Calculated properties

DFT-r2SCAN predicts that CrO6Pd3 (space group Cmmm) has an atomic volume of 11 A^3/atom.